When LaScAs2Te2 in Pmn21 is calculated with HSE06, the formation energy is -1.31 eV per atom.